DFT results

| compound | symmetry | system | theory | result |
|---|---|---|---|---|
| CrWB8 | Pmmm | - | PBEsol+DMFT | largest persistent d-electron local moment in the paramagnet 0.096 μB; maximum equal-time d-shell moment 1.797 μB; quasiparticle mass enhancement factor m*/mb 1.073 |
| zinc orthotitanate | P4322 | Co replacing Zn (6-fold site), on 1 of 8 sublattice sites | PBEsol+DMFT | largest persistent d-electron local moment in the paramagnet 2.841 μB; maximum equal-time d-shell moment 2.874 μB |